Calculated properties

baddeleyite-type hafnium oxide, molybdenum on the hafnium site (Mo_Hf), charge -1, spin 3/2, about C1 symmetry, nucleus: Mo with 6 O at 2.02 to 2.24 Å, part of the defect and with the most spin by r2SCAN on HSE06 geometries (remark: transition-metal guests' couplings missed their lab check; the orbital term is left out, and may be large) → isotropic ⁹⁵Mo hyperfine coupling a 88.7 MHz, axial ⁹⁵Mo hyperfine coupling b (A∥ = a + 2b) -1.85 MHz